Calculated properties

At the r2SCAN with spin–orbit coupling + Boltzmann transport with a constant mean free path level, beta-MoTe2 (crystal structure from r2SCAN, cell edges b, a, c in order of increasing length) (remark: the same calculation in r2SCAN missed its lab check; without dispersion, so weakly bound layers or chains may lie too far apart; its Fermi surface is small, so slight doping could change this greatly; so anisotropic that a polycrystal's value can lie far from the mean) shows an apparent carrier density from the size of the mean Hall coefficient at 295 K of 0.128 ×10²² cm⁻³ and a Hall mobility at 295 K per nm of mean free path of 2.87 cm²/(V s). At the r2SCAN on r2SCAN+rVV10 geometries level, a free-standing (10-10) film of 6 cation layers cut from wurtzite (P63mc) GaN (2×1 cell, with 1 H2O taken up on each face per 33 Å² cell) (remark: not checked against measurements; sensitive to the arrangement of H) shows a magnitude of the difference between its faces' vacuum levels of 0.00 eV. According to rev-vdW-DF2, an adlayer of dmbd on Ru(10-11) (0.93 nm² cell, dmbd: 2,3-dimethylbutadiene) (remark: not checked against measurements; a forced packing, past saturation) has a mean adsorption energy per adsorbate (negative if bound) (4.3 per nm²) of -0.87 eV. At the PBEsol on HSE06 geometries level, a substitutional Au dopant complexed with C at an interstitial site (Au_Si–C_i) in diamond cubic Si (charge 0, spin 3/2, about Cs symmetry, nucleus: Si with 3 Si at 2.38 to 2.39 Å and 1 Au at 2.53 Å, 5.66 Å from the atom with the most spin) (remark: a state with opposed spins is lower; the ground state is unsure; not a gapped ground state in this method) shows a net spin on the atom (in its Voronoi cell) of 0.060 electrons. At the DD-RSH-CAM level, Y at the Ga position (Y_Ga) in corundum-type Ga2O3 (remark: the carriers may be the host's own; a charge may not be stable; the host's gap may be too wide) shows a transition level above valence band (+2/+1) of 1.07 eV and a transition level below conduction band (+2/+1) of 4.83 eV. At the HSE06 on r2SCAN geometries level, a Zn atom (bonded to 4 O; 2.23 Å from the defect) at interstitial H (charge -1; as a hydroxyl; nearest metals Zn at 2.2 Å, Ga at 2.2 Å, Ga at 2.6 Å, Zn at 2.8 Å and In at 3.1 Å) in amorphous-phase InGaZnO4 (remark: such values missed their lab check; a learned potential made the glass; metals trap two of the electrons, and in HSE06 such forms are almost never as stable as charge +1; includes a lasting rearrangement of the glass) shows a quadrupole coupling C_Q of ⁶⁷Zn of 18.5 MHz. According to PBE0-D3(BJ)//ωB97X-D3(BJ), the gas-phase dissociation RhCp(CO) → Rh(CO) + Cp (remark: not checked against measurements; a ground state's spin is unsure) has a bond dissociation energy at 0 K of 2.91 eV. According to a collision-limit estimate on r2SCAN-D4//PBE0-D3(BJ), the gas-phase reaction LaCp3(NH3) → LaCp3 + NH3 (remark: not checked against measurements) has a log10 of an upper bound on the high-pressure rate constant in s⁻¹ (200 °C) of 8.5, a log10 of an upper bound on the high-pressure rate constant in s⁻¹ (300 °C) of 9.9 and a log10 of an upper bound on the high-pressure rate constant in s⁻¹ (400 °C) of 10.9. According to r²SCAN, C at the N position (C_N) in anosovite-type Ta3N5 (Wyckoff 4c, CN = 4 (Ta), d_avg = 2.14 Å) has a distance from the C atom to its nearest neighbour, N (charge +5) of 1.35 Å and a displacement of the C atom from the lattice site (charge +5) of 2.21 Å. According to r2SCAN+rVV10, the band of the Si-O stretch of OH bonded to Hf and Si (mixed with the motion of the slab's own bonds; one mode per cell) at the reacting site after the step O-H* + HfCl4 → O-HfCl3* + HCl on alpha-cristobalite SiO2 (101) surface carrying 4.9 × 10¹⁴ single silanols/cm² (computational cell 1.6 nm² in area) (remark: the product may have lower forms; less sure, as it couples to atoms that were held) has a share of the named motion in the band of 66 %. According to optB86b-vdW, a bilayer of GaSe-type In2SSe (S-In-In-Se from the bottom) on InSe in AbbA AbbA stacking (stacking listed bottom to top, anions in uppercase, layers strained to a common in-plane lattice constant) (remark: not checked against measurements) has an electrostatic potential step (vacuum above minus below) of 240.7 mV. At the GGA-PBEsol level, the (10-13) twin boundary of MoP in its WC-type structure (remark: not checked against measurements) shows a work of separation of 3.91 J/m². According to ωB97X-D3(BJ), gaseous C2H5Br⁺ (doublet, cation of: bromoethane) has a Hirshfeld charge on the CH3 group of 0.19 e, a Hirshfeld charge on the CH2 group of 0.21 e, a Hirshfeld charge on the Br atom of 0.59 e, a Hirshfeld spin population on the CH3 group of 0.08, a Hirshfeld spin population on the CH2 group of 0.04 and a Hirshfeld spin population on the Br atom of 0.87. At the optB88-vdW//r2SCAN+rVV10 level, RuO4 adsorbed on a full inhibitor layer of pyridine (bound by pyridine → C5H4N* + ½ H2; 4.5 per nm²) on bare TiN(100) (1.78 nm² cell) (remark: not checked against measurements; its electronic state is in doubt; the adsorbed precursor is ionized, so this holds only at about one per cell) shows a molecular adsorption energy (negative if bound) of -1.63 eV. According to DD-PBE0 on HSE06 geometries, Al on Ti's site next to a vacancy of O in rutile TiO2 (space group P42/mnm) (charge 0, spin 1/2, about C1 symmetry, nucleus: Al with 5 O at 1.76 to 1.95 Å, part of the defect, 2.87 Å from the atom with the most spin) (remark: the isotropic part lacks core polarization) has an isotropic ²⁷Al hyperfine coupling a of 20.6 MHz and an axial ²⁷Al hyperfine coupling b (A∥ = a + 2b) of 0.47 MHz. At the rev-vdW-DF2 level, the reaction H2O* + F* → HF* + OH* on the Cu(111) surface (remark: not checked against measurements) shows a reaction energy (each species adsorbed separately) of 0.24 eV.